DFT results

crystal  symmetry  theory  atomic volume [A^3/atom]
RbLiZnS2  I-4m2  LDA  20